Simulation summary

r²SCAN+rVV10 gives the reaction O-H* + InEt3 → O-InEt2* + C2H6 (first ligand exchange) on OH-covered a-InGaZnO$_4$ with 6.9 OH sites per nm² (1.16 nm² cell) (remark: one patch of a glass that a learned potential made) a TS bond length of the new H-C bond of 1.40 Å, a TS bond length of the new In-O bond of 3.07 Å, a saddle-point distance R(O···H) of the bond broken in the reaction of 1.23 Å, a saddle-point distance R(In···C) of the bond broken in the reaction of 2.45 Å and a lower limit on ν$_i$ of the TS imaginary mode of 1043 cm^-1.